First-principles data

1. GeSbTe (Pnna): HSE06+D3 magnetic moment per atom 0.00 Bohr magnetons per atom
2. Nd2AlTiO5N (P21/m): r²SCAN+rVV10 (remark: 4f moments left out) magnetic moment per atom 0.00 Bohr magnetons per atom
3. B4 Os1 Re1 (#38): r2SCAN magnetic moment per atom 0.00 Bohr magnetons per atom
4. Ga1 K1 P2 Si4 Sn1 (#156): r²SCAN+rVV10 magnetic moment per atom 0.00 Bohr magnetons per atom
5. Ag3 Hg1 O4 P1 (#1): HSEsol magnetic moment per atom 0.00 Bohr magnetons per atom
6. Cu1 Hf1 Li1 Rh2 Sn2 Zr1 (#160): r²SCAN+rVV10 magnetic moment per atom 0.00 Bohr magnetons per atom
7. O3 Pb1 Zr1 (#148): r²SCANh magnetic moment per atom 0.00 Bohr magnetons per atom
8. Al3 B1 S6 (#173): HSEsol magnetic moment per atom 0.00 Bohr magnetons per atom
9. Cd2 Cu1 In1 S4 (#82): r²SCAN+rVV10 magnetic moment per atom 0.00 Bohr magnetons per atom
10. Cs4CdZnSn2 (P42/m): r²SCAN+rVV10 magnetic moment per atom 0.00 Bohr magnetons per atom
11. BaMg2BiSb (Pnma): r2SCAN magnetic moment per atom 0.00 Bohr magnetons per atom
12. O6 Te1 Tl3 (#146): r2SCAN magnetic moment per atom 0.00 Bohr magnetons per atom
13. Bi2OS2 (P4/nmm): r2SCAN magnetic moment per atom 0.00 Bohr magnetons per atom
14. Ge3 Ni10 O16 (#166): r²SCAN+U (remark: the magnetic order is undecided) magnetic moment per atom 0.28 Bohr magnetons per atom
15. Cs1 S4 Sc1 Sn1 (#2): HSEsol magnetic moment per atom 0.00 Bohr magnetons per atom
16. Li1 Te3 (#229): r²SCAN+rVV10 magnetic moment per atom 0.00 Bohr magnetons per atom
17. CaAl (Cmcm): r²SCAN+rVV10 magnetic moment per atom 0.00 Bohr magnetons per atom
18. Cu1 Ni1 O2 (#141): HSEsol magnetic moment per atom 0.00 Bohr magnetons per atom
19. F2 Mg1 O2 Ti1 (#7): r²SCANh magnetic moment per atom 0.00 Bohr magnetons per atom
20. B2 Mo4 Si1 Tc1 (#42): r2SCAN magnetic moment per atom 0.00 Bohr magnetons per atom
21. CsCo2P2 (I4/mmm): r2SCAN (remark: the magnetic order is undecided) magnetic moment per atom 0.00 Bohr magnetons per atom
22. Al1 N4 O3 Ta3 (#38): r2SCAN magnetic moment per atom 0.00 Bohr magnetons per atom
23. Mg3 O4 V1 (#166): r²SCAN+U magnetic moment per atom 0.00 Bohr magnetons per atom
24. Zr5TaN5H2 (R3m): r2SCAN magnetic moment per atom 0.00 Bohr magnetons per atom
25. Ca1 O2 Pd1 (#123): r²SCAN+rVV10 magnetic moment per atom 0.00 Bohr magnetons per atom
26. Pa1 Rh1 Sn1 (#189): r2SCAN (remark: the magnetic order is undecided) magnetic moment per atom 0.34 Bohr magnetons per atom
27. willemite-II Si₃N₄: r²SCAN+rVV10 magnetic moment per atom 0.00 Bohr magnetons per atom
28. ZnSnF4 (Pnna): r2SCAN magnetic moment per atom 0.00 Bohr magnetons per atom
29. LiPdGa (P3m1): r2SCAN magnetic moment per atom 0.00 Bohr magnetons per atom
30. MgSb2(BF4)2F6 (R3): r²SCAN+rVV10 magnetic moment per atom 0.00 Bohr magnetons per atom
31. O6 Rh2 W1 (#162): r2SCAN magnetic moment per atom 0.00 Bohr magnetons per atom
32. Hf1 N1 Nb1 (#123): PBEsol magnetic moment per atom 0.00 Bohr magnetons per atom